| formula | symmetry | system | functional | tensile surface stress averaged over directions [N/m] |
|---|---|---|---|---|
| Sr3Ga2As4 | C2/c | (10-1) surface, ending in Ga over As | r2SCAN+rVV10 | 0.3 |
| (100)-oriented PbTe3 surface | P4/nmm, no. 129 | outermost layer PbTe3, subsurface PbTe3 | r2SCAN+rVV10 | -0.1 |
| (010)-oriented Sc3AsSe2 surface | Immm, no. 71 | outermost layer Sc3AsSe2, subsurface Sc3AsSe2 | r²SCAN | 2.1 |
| LaNi2As2 | P4/nmm | (112) surface, ending in NiAs over La2Ni2As2 | r²SCAN | 0.6 |
| (100)-oriented SnHgCu2Te2Se2 surface | C2, no. 5 | outermost layer half a plane of Cu, subsurface TeSe | r2SCAN+rVV10 | 0.2 |
| (11-1)-oriented CoPO3F·3H2O surface | P-1, no. 2 | outermost layer 2 O, subsurface 2 H | r2SCAN+U+rVV10 | 0.5 |
| (10-10)-oriented Cu2YbLiP2 surface | P-3m1, no. 164 | outermost layer half a plane of LiYb, subsurface CuP | r²SCAN | 0.7 |
| Ba2InSn | P21/m | (100) surface, ending in Sn over Ba | r²SCAN | -0.1 |
| (100)-oriented Ti3Si surface | P42/n, no. 86 | outermost layer Ti, subsurface Si and Ti | r²SCAN | 1.1 |
| (100)-oriented Al3GaSb4 surface | P-43m, no. 215 | outermost layer half a plane of Al, subsurface 2 Sb | r2SCAN+rVV10 | 1.1 |
| Ta10Ga6C | P-31m | (0001) surface, ending in half a plane of Ta over Ta3Ga3 | r²SCAN | 3.8 |
| (112)-oriented SnPd5P surface | P4/mmm, no. 123 | outermost layer 2 Pd, subsurface PdSnP | r²SCAN | 2.5 |
| (10-10)-oriented Nb3NiS6 surface | P6322, no. 182 | outermost layer half a plane of Nb2S4, subsurface NiNb2S4 | r²SCAN | 0.1 |
| (120)-oriented MgCaOS surface | Pca21, no. 29 | outermost layer CaS, subsurface MgO | r²SCAN | 0.4 |
| (100)-oriented GaTlI4 surface | P21/c, no. 14 | outermost layer 2 I, subsurface Tl | r2SCAN+rVV10 | 0.2 |
| La2Cu2In | P4/mbm | (100) surface, ending in La over Cu | r²SCAN | 0.7 |
| lanthanum diselenide (LaSe2) | P21/c, no. 14 | (10-1)-oriented surface, outermost layer La, subsurface Se | r2SCAN+rVV10 | 0.3 |
| Ni2In3 | P-3m1 | (10-10) surface, ending in half a plane of In over NiIn | r²SCAN | 1.5 |
| YCuZn | C2/m | (010) surface, ending in YCuZn over YCuZn | r²SCAN | 0.6 |
| BaAg2As2 | I4/mmm | (101) surface, ending in As over Ag | r²SCAN | 1.0 |
| (010)-oriented NbHf5C6 surface | C2/m, no. 12 | outermost layer Hf2C2, subsurface HfNbC2 | r²SCAN | 1.0 |
| (10-1)-oriented CrAuTe4 surface | P2/m, no. 10 | outermost layer half a plane of Au, subsurface Te | r2SCAN+rVV10 | 0.5 |
| (010)-oriented Hg2MgTe3 surface | Cmc21, no. 36 | outermost layer Hg2MgTe3, subsurface Hg2MgTe3 | r2SCAN+rVV10 | 0.2 |
| (110)-oriented antiperovskite Ca3GeN surface | - | outermost layer half a plane of Ca, subsurface CaGeN | r²SCAN | 0.4 |
| (010)-oriented Hf2Sr3O7 surface | Ccce, no. 68 | outermost layer O, subsurface Sr | r²SCAN | 2.0 |
| (001)-oriented AlAgAu2 surface | P4/mmm, no. 123 | outermost layer half a plane of Ag, subsurface Au | r²SCAN | 0.5 |
| (101)-oriented CoScP surface | Pnma, no. 62 | outermost layer ScP, subsurface Sc | r²SCAN | 1.4 |
| rock-salt ZrN | Fm-3m | (100) surface, ending in ZrN over ZrN | r²SCAN | 3.8 |
| (001)-oriented InY4S2 surface | Cmcm, no. 63 | outermost layer half a plane of YIn, subsurface Y | r2SCAN+rVV10 | 1.1 |
| (100)-oriented Ga2Ba3Sb4 surface | C2/m, no. 12 | outermost layer Sb, subsurface Ga | r2SCAN+rVV10 | 0.5 |
| (001)-oriented GaZnCo2 surface | I4/mmm, no. 139 | outermost layer half a plane of Co, subsurface ZnGa | r²SCAN | -0.6 |
| (100)-oriented BiZnSr2P surface | P21/m, no. 11 | outermost layer P, subsurface Sr | r2SCAN+rVV10 | 0.7 |